Q: What does rev-vdW-DF2 give for the band of the Ga-O stretch of OH bonded to Ga (one mode per cell) at the reacting site before the step O-H* + O-SiH2(NHtBu)* → (O)2SiH2* + tBuNH2 (earlier: SiH2(NHtBu)2 binds at O-H and loses NHtBu as tBuNH2) on amorphous InGaZnO4 with 6.9 OH/nm² (1.2 nm² supercell) (remark: not checked against measurements; one small patch, and a learned potential made the glass)?
A: The out-of-plane IR intensity per cell is 7.6 km/mol.

Task: estimate the harmonic transition-state theory on optB88-vdW//rev-vdW-DF2 result for the reaction cyclo[CH2CH2CHCHCH]* → CpH* + H* on Ir(100) (remark: the same calculation in rev-vdW-DF2 missed its lab check on barriers).
Answer: lg(k_fwd/s⁻¹) at 200 °C 11.8, lg(k_fwd/s⁻¹) at 300 °C 12.1, lg(k_fwd/s⁻¹) at 400 °C 12.2 and 300 °C reverse rate constant per site at unit coverages, log10(k/s⁻¹) 4.8

Q: What does BEEF-vdW on rev-vdW-DF2 geometries give for an ordered monolayer of the alcohol C10H5F17O (R-OH → RO* + ½ H2, R = 1H,1H,2H,2H-perfluorodecyl) on Cu(111) (clean surface) (grafting density 2.6 molecules/nm², 1 per simulation cell) (remark: this kind of calculation missed its lab check; such changes were mostly too negative)?
A: The work function change upon coating is 0.24 eV.

Task: estimate the r2SCAN+rVV10//rev-vdW-DF2 result for CH3OH(ads) → CH3O(ads) + H(ads) on Ru(0001) at a PF3 precoverage of 2.9 nm⁻² (1.02 nm² surface supercell) (remark: the same calculation in rev-vdW-DF2 missed its lab check on clean surfaces' barriers).
Answer: intrinsic activation energy of the surface step, from the adsorbed reactant 0.97 eV, ETS − E(separately adsorbed products) 1.52 eV and change in apparent activation energy relative to the clean surface, both measured from the gas phase 0.00 eV

Q: What does transition-state theory with Eckart tunneling on ωB97M-V//ωB97X-D3(BJ) give for the gas-phase protolysis WHF5 + H2 → WH2F4 + HF (remark: this method missed its lab check on rates)?
A: The base-10 logarithm of the high-pressure-limit probability of reaction per collision at 100 °C is -19.0, the base-10 logarithm of the high-pressure-limit probability of reaction per collision at 200 °C is -15.8, the base-10 logarithm of the high-pressure-limit probability of reaction per collision at 300 °C is -13.7 and the base-10 logarithm of the high-pressure-limit probability of reaction per collision at 400 °C is -12.3.

Task: estimate the LAK with a full core hole on r2SCAN geometries result for an O atom (neighbours Zn at 1.94 Å (which has 3 O), Zn at 2.00 Å (4 O), Zn at 2.00 Å (4 O), Zn at 2.09 Å (4 O); 2.35 Å from the defect) at an O vacancy (charge +2; the missing O was bonded to 4 Zn; nearest metals Zn at 2.0 Å, Zn at 2.4 Å, Zn at 2.4 Å, Zn at 2.5 Å and Zn at 3.2 Å) in amorphous In-Zn mixed oxide with a molar In-to-Zn ratio of 1:5 (remark: such values missed their lab check; a learned potential made the glass; includes a lasting rearrangement of the glass).
Answer: O K-edge absorption onset shift relative to the same atom without the defect -0.07 eV and O K-edge XAS centroid shift vs. the same atom in the defect-free structure -0.34 eV

Task: estimate the G0W0@ωB97X-D3(BJ)//ωB97X-D3(BJ) result for gaseous SiH3(dmae) (name: (2-dimethylaminoethoxy)silane) (remark: not checked against measurements).
Answer: electron binding energy of occupied level 16, numbered downward from the highest with degenerate levels taken together 21.6 eV, electron binding energy of occupied level 17, numbered downward from the highest with degenerate levels taken together 23.3 eV, electron binding energy of occupied level 18, numbered downward from the highest with degenerate levels taken together 24.2 eV, electron binding energy of occupied level 19, numbered downward from the highest with degenerate levels taken together 29.0 eV and electron binding energy of occupied level 20, numbered downward from the highest with degenerate levels taken together 31.0 eV

Task: estimate the PBE0-D3(BJ)//ωB97X-D3(BJ) result for the gas-phase dissociative ionization e⁻ + NbF4(OtBu) → NbF4 + OtBu⁺ (rearranged) + 2 e⁻ (remark: not checked against measurements).
Answer: thermochemical threshold at 0 K 9.88 eV